First-principles data

Mo2AsN (No. 25) by rSCAN → calculated E_gap 0.0 eV
GeSi4 (I41/amd) by TASK → calculated E_gap 0.9 eV [experimental value: Si0.8Ge0.2 (alloy, amorphous): optical gap 1.62 eV (film, hydrogenated (a-Si1-xGex:H), glow discharge)]
In4AlP2Sb3 (No. 5), shear strain of +5.4% between the [001] and [010] directions by B3LYP → calculated E_gap 1.1 eV
Cs2NiTeO6 (No. 164), at 4 gigapascals by GW (G0W0 from r2SCAN) → calculated direct band gap 4.123 eV
CdSnBr6 (P-3) by LAK (remark: doubtful: it includes the strain energy of another functional's geometry) → ΔE vs. R-3 order 12.88 meV/atom
Cs2MnF6 (No. 164), -2% (0001) biaxial strain by LDA (remark: doubtful) → electron effective mass 6.80 m_e
NbW3S3Se5 (No. 156), -2% (0001) biaxial strain by r2SCAN+D3(BJ) → cell length a 3.226 Å, unit-cell parameter c 25.57 Å, D_calc 8.184 g/cm^3, average nearest-neighbour interatomic distance 2.481 Å, minimum distance from Se to its nearest neighbors 2.516 Å, distance from Se to its farthest first-shell neighbor 2.525 Å
KTlInTiCl6 (No. 146), -1% (11-20) biaxial strain by HSE06 → largest on-site spin moment 0.877 Bohr magnetons, E_strain -0.320 meV/atom, mean in-plane stress σ∥ (positive = tensile) -0.221 GPa
Re3Ge (No. 223) by HSE06 → density of states N(E) averaged over approximately EF ± 0.2 eV 0.827 states/eV per atom
Mg2GeSiN4 (No. 82) by PBEsol (remark: doubtful) → directionally averaged hole effective mass (harmonic mean) 1.379 m_e
Au2Pb3 (No. 194), -0.5% (0001) biaxial strain by r2SCAN → density of states N(E) averaged over approximately EF ± 0.2 eV 0.469 states/eV per atom, E_strain 0.112 meV/atom, mean in-plane stress σ∥ (positive = tensile) -0.224 GPa
Zr2CN (No. 12), using the Ti2CN cell parameters by PBEsol → calculated E_gap 0.0 eV